Computed values

[r2SCAN molecular dynamics] pristine (100)-oriented Si0.5Ge0.5 surface with p(2×2)-ordered asymmetric dimers, one impact of a neutral 50 eV Ar atom, normal incidence, impact line 0.80 Å from a top Ge atom and 1.81 Å from another Ge atom 1.5 Å below the top, slab at 0 K (remark: one trajectory, not a mean): final kinetic energy E_k of the atoms left behind after a 692 fs simulation = 8.46 eV, final ΔE_pot (t = 692 fs) = 20.15 eV, energy dissipated by the damping representing the surrounding solid by the end of the 692 fs run = 18.40 eV
[r2SCAN] amorphous In-Ga-Zn oxide (In:Ga:Zn = 1:3:2), Zn atom (bonded to 4 O at 1.94 to 2.14 Å), defect-free, quenched sample 8 (remark: such values missed their lab check; a learned potential made the glass): ⁶⁷Zn quadrupole coupling C_Q (eQV_zz/h) = 24.6 MHz, asymmetry parameter of the nuclear quadrupole interaction = 0.62
[HISS] hydrogen interstitial close to the amorphous La2O3/amorphous SiO2 interface, a-La2O3 side, 3.0 Å from interface 2, nearest neighbors 1 La and 1 O (q = +1), 3 La (q = -1) (remark: one site in one model; a metastable level in HSE06; the H stays a proton, with its electrons on the stack's own atoms; not converged with the cell's size; its depth differs with its charge; the same calculation in HSE06 missed its lab check): Fermi level above the amorphous La2O3 VBM at which charge states 0 and -1 have equal formation energy = 2.03 eV
[PBEsol] MgO(111) hydroxylated to 13.1 bridging OH per nm², band of the symmetric N-C stretch of CH3 bonded to N (3 modes per cell) at the reacting site after the step O-H* + Hf(NMe2)4 → O-Hf(NMe2)3* + HNMe2, cell covering 0.9 square nanometres (remark: such values missed their lab check in r2SCAN+rVV10; the product may have lower forms): harmonic freq. (intensity-weighted avg.) = 959 cm^-1
[DD-r2SCAN] monoclinic hafnia, Lu at the Hf position complexed with F at the O position, O sublattice position coordinated by 3 Hf atoms, mean separation 2.08 Å, total spin magnetization 1 μB (charge state +1), 0 μB (charge state 0) (remark: the host itself traps this carrier about as well): (1+/0) CTL above the VBM = 0.71 eV, (1+/0) CTL below the CBM = 5.87 eV
[HSE06] zinc-blende indium phosphide, vacant P site complexed with C at the P position, charge +1, spin 1/2, about Cs symmetry, nucleus: In with 4 P at 2.55 to 2.58 Å, 4.1 Å from the atom with the most spin (remark: this charge is never the stable one; the isotropic part lacks core polarization): ¹¹⁵In HFC tensor principal value closest to zero = 39.4 MHz, intermediate-magnitude principal value of the ¹¹⁵In hyperfine tensor = 40.3 MHz, A(¹¹⁵In) principal value (largest in magnitude) = 52.0 MHz
[r2SCAN+rVV10] borosilicate glass with four B to 15 Si (modelled as Si30B8O72), one N2 molecule, at one cell's bottleneck, in a ring of 9 Si, 1 B and 10 O atoms, centred 1.98 Å from the nearest atom of the undisturbed glass, closest contact N to B 2.50 Å, at the transition state (remark: the glass is a bond-switching model): maximum guest harmonic frequency in the frozen-host approximation = 2490 cm^-1, 2nd highest harmonic frequency of the guest (host atoms fixed) = 270 cm^-1, 3rd highest harmonic vibrational wavenumber of the guest in the rigid glass = 220 cm^-1, 4th highest harmonic vibrational wavenumber of the guest in the rigid glass = 140 cm^-1, 5th highest harmonic vibrational wavenumber of the guest in the rigid glass = 120 cm^-1
[r2SCAN+rVV10] β-Si3N4(0001) with 6.0 × 10¹⁴ F/cm² and 6.0 × 10¹⁴ NH/cm², etch step (*N)SiF3 + H(g) → *N• + SiHF3(g) (H• breaking the last Si-N back bond, from the Si side; once the site has reacted with 2 HF), computational cell spanning 1.50 nm² in the surface plane (remark: not checked against measurements): reactant adsorption energy (negative if bound) = -0.08 eV, reaction energy ΔE_r (free reactants → free products) = 0.76 eV, reaction energy ΔE_r (free reactants to adsorbed products, desorption excluded) = 0.34 eV, energy required to desorb the volatile reaction product = 0.43 eV
[HSE06 on r2SCAN geometries] amorphous InZnO_x (In/Zn = 1/5), O atom (bonded to 4 Zn; 2.88 Å from the defect) at an O vacancy holding two H (charge +2; as one H on metal and a hydroxyl; the missing O was bonded to 4 Zn; nearest metals Zn at 1.7 Å, Zn at 2.0 Å, Zn at 2.2 Å, Zn at 2.6 Å and In at 3.1 Å) (remark: such values missed their lab check; a learned potential made the glass; includes a lasting rearrangement of the glass): C_Q (e²qQ/h) of ¹⁷O = 4.03 MHz
[optB86b-vdW] 5-layer stack of H-MoTe2 in AbA BcB CaC AbA CaC stacking, atomic planes listed from the bottom, A/B/C for anions and a/b/c for cations (remark: not checked against measurements): absolute VBM position (referenced to the vacuum above) = -4.939 eV, energy of the conduction band bottom with the top-side vacuum level set to zero = -4.141 eV
[r2SCAN] V_N carrying 2 extra H atoms near the SiO2 interface with the polar faces of GaN, depth 1.3 Å in the GaN, Ga-polar (0001) face against SiO2, interface 1 (remark: one site in one model; the defect moves or rebonds away from this site; includes a wider rearrangement of the stack; an unsure charge correction; its depth differs with its charge; not checked against measurements): binding energy (positive if bound) relative to 2 separate atoms of interstitial H 4.8 Å into the GaN (Fermi level at mid-gap of GaN) = 2.33 eV
[r2SCAN] TaSi2 (tantalum disilicide) (P6_222, No. 180), C40-type, sheared along [0001] on the (11-20) plane, remaining stresses relaxed to zero: shear component of the Cauchy stress at an imposed shear strain of 22.8% = 11.1 GPa, shear component of the Cauchy stress at an imposed shear strain of 24.5% = 8.59 GPa
[rev-vdW-DF2] clean Al(111), ordered monolayer of the phosphonic acid C6H6F9O3P (R-PO(OH)2 → RPO3H* + ½ H2, R = 1H,1H,2H,2H-perfluorohexyl), packing density 2.9 molecules/nm², 1 per supercell (remark: this kind of calculation missed its lab check): z_max(molecules) − z_max(uncoated surface), excluding H atoms = 9.6 Å
[r2SCAN+rVV10] anatase TiO2 (101) (bulk I41/amd, free-standing slab, 6 cation layers), 2 Sm_Ti and 1 V_O in a bare 2×1 cell of 39 Å², dopants in the first subsurface cation layer (remark: not checked against measurements): solution energy (taking up bixbyite Sm2O3 and giving off rutile TiO2) = 0.654 eV per Sm, E_vac offset change vs. undoped film (dopant-side face − far face) = -0.57 eV
[DD-PBE0 on HSE06 geometries] alpha-quartz SiO2 (P3221), Tc on Si's site, charge -1, spin 2, about C2 symmetry, nucleus: Si with 4 O at 1.57 to 1.63 Å, 3.29 Å from the atom with the most spin, mean of 2 alike (remark: the isotropic part lacks core polarization): Si-29 contact hyperfine constant = -7.70 MHz, silicon-29 dipolar hyperfine coupling constant (A∥ − A_iso)/2 = -0.73 MHz
[HISS] diamond-cubic germanium, substitutional W, spin-polarized, total moment 2 μB at charge state 0 and 1 μB at charge state -1 (remark: the spin is unsure; such values missed their lab check): Franck–Condon shift d_FC in charge state 0, from the geometry of charge state -1 = 0.06 eV, S_HR in charge state 0, from the geometry of charge state -1 = 2.8, effective phonon energy ħΩ in charge state 0, along the 0/-1 configuration coordinate = 21 meV, Franck–Condon shift d_FC in charge state -1, from the geometry of charge state 0 = 0.06 eV, S_HR in charge state -1, from the geometry of charge state 0 = 2.8, effective phonon energy ħΩ in charge state -1, along the 0/-1 configuration coordinate = 21 meV
[r2SCAN] Ru-for-Cu substitution at the Al-terminated θ-CuAl2(001)‖TiN(001) coincidence interface, one solute atom per 0.72 nm², with TiN strained 0.3% and 0.3% to fit a 1:4 surface-cell match at 0° rotation (remark: not checked against measurements; an idealized interface, with no sites tried inside the TiN): segregation energy at the most stable site, relative to a substitutional site in bulk CuAl2 (negative = favorable segregation) = -0.92 eV
[HSE06] a regular Si-Si bond with added 2 H near the interface of Si4O5N2 on Si(001), 0.1 Å into the amorphous Si4O5N2 from interface 2 (remark: one site in one model; a lower state of another sort isn't counted; not checked against measurements): E_bind(2 H) referenced to free atoms, positive for binding, q = 0 for both initial and final states = 3.92 eV, energy gained on binding 2 isolated hydrogen atoms, Fermi level at the VBM of Si = 3.92 eV, dissociation energy into 2 free H atoms, Fermi level at midgap of Si = 3.92 eV, E_bind (positive = bound) referenced to 2 H atoms in vacuum, E_F = E_C of Si = 3.92 eV
[r2SCAN on HSE06 geometries] alpha-aluminum oxide (R-3c, No. 167), Cl at the O position complexed with Cl at the O position, charge +1, spin 1/2, about C1 symmetry, nucleus: O with 4 Al at 1.87 to 1.97 Å, 2.61 Å from the atom with the most spin (remark: this charge is never the stable one; in a test radical the isotropic part was over 25% off the all-electron value): ¹⁷O isotropic hyperfine coupling constant = -126 MHz, ¹⁷O dipolar hyperfine coupling T (A∥ = a_iso + 2T) = -12.1 MHz
[rev-vdW-DF2] CH3CH2OH* dissociation to CH3CHOH* + H* on CO/Mo(110) with 10.7 CO species/nm², 1.12 nm² of surface per periodic cell (remark: this method missed its lab check on clean surfaces' barriers; includes a transfer of charge that depends on the cell, and is probably overstated): reverse reaction barrier with respect to separately adsorbed products = 1.11 eV
[HSE06] O vacancy with 2 of its neighboring O swapped for 2 N, near the a-HfO2/a-SiO2 interface, 1.2 Å into the a-HfO2 from interface 1 (remark: one site in one model; involves a charge at which two N have bonded as N2 or its anion; the defect moves or rebonds away from this site; a nearby site is lower; a lower state of another sort isn't counted; an unsure charge correction; this method missed its lab check): Fermi level above the amorphous HfO2 VBM at which charge states +5 and 0 have equal formation energy = 2.48 eV
[r2SCAN] monoclinic ZrO2 (P21/c), Tc on Zr's site, net spin 1 μB at charge +2 and 2 μB at charge +1 (remark: such energies were too low in their lab check): E_em^vert (e⁻ capture, initial q = +2) = 2.55 eV
[r2SCAN ΔSCF on r2SCAN+rVV10 geometries] clean Ir(111), C atom (bonded to 3 H and N; one of 4 alike) of intact adsorbed Zr(NEtMe)4, θ = 0.63 nm⁻² (remark: its lab check passed, but had no case like this): E_B(C 1s) (E_F = 0, calibrated to one experimental line) = 284.54 eV
[HSE06] interstitial O near the interface of Al2O3 on GaN(0001), 2.2 Å into the GaN from interface 1, the Ga face, (0001), of GaN against Al2O3, bonded to 4 Ga at charge +2, bonded to 3 Ga at charge -2 (remark: one site in one model; not converged with the cell's size; this method missed its lab check; includes rebonding): mass-weighted structural difference between the equilibrium geometries in charge states 0 and -2 = 10.3 amu^½ Å